Calculated properties

4H-SiC [P6_3mc], B–H defect pair (B_C–H_i), 4H polytype, charge -1, spin 1/2, on the quasi-cubic site of C, about Cs symmetry, nucleus: Si with 1 H at 1.68 Å, 3 C at 1.87 to 1.90 Å and 1 B at 1.98 Å, 1.68 Å from the atom with the most spin | HSE06 (remark: this charge is never the stable one) | atomic spin population (Voronoi partitioning) 0.053 electrons | s-orbital spin population in the atom's PAW sphere 0.005 electrons | p-orbital spin population in the atom's PAW sphere 0.013 electrons | atomic d spin population ρd (PAW sphere) 0.015 electrons
diamond cubic Si [Fd-3m], Co on Si's site, charge -1, spin 1, about Cs symmetry, nucleus: Si with 4 Si at 2.33 to 2.36 Å, 3.89 Å from the atom with the most spin, mean of 4 alike | DD-PBE0 on HSE06 geometries | atomic spin population (Voronoi partitioning) 0.023 electrons
monoclinic HfO2 [P2_1/c], Ta at an interstitial site (Ta_i), charge 0, spin 1/2, about C1 symmetry, nucleus: Hf with 7 O at 2.12 to 2.26 Å and 1 Ta at 2.64 Å, 2.64 Å from the atom with the most spin | HSE06 | atomic spin population (Voronoi partitioning) 0.203 electrons | s-orbital spin population in the atom's PAW sphere 0.003 electrons | p-orbital spin population in the atom's PAW sphere 0.006 electrons | atomic d spin population ρd (PAW sphere) 0.156 electrons
beta-Si3N4, vacancy–H defect pair (V_N–H_i), charge -1, spin 1/2, on the N site with 3 Si at a mean 1.74 Å, about C1 symmetry, nucleus: Si with 3 N at 1.79 to 1.82 Å, 2.79 Å from the atom with the most spin | DD-PBE0 on HSE06 geometries (remark: this charge is never the stable one) | atomic spin population (Voronoi partitioning) 0.133 electrons
alpha-GaN, vacancy–F defect pair (V_Ga–F_i), charge -1, spin 1/2, about C1 symmetry, nucleus: Ga with 4 N at 1.93 to 1.95 Å, 1.93 Å from the atom with the most spin | r2SCAN on HSE06 geometries | atomic spin population (Voronoi partitioning) -0.004 electrons
zinc-blende SiGe [F-43m], germanium–silicon divacancy (V_Ge–V_Si), an ordered alloy, charge -3, spin 1/2, about C1 symmetry, nucleus: Si with 3 Ge at 2.41 to 2.51 Å, 4.28 Å from the atom with the most spin | DD-PBE0 on HSE06 geometries (remark: sensitive to the k-mesh) | atomic spin population (Voronoi partitioning) 0.053 electrons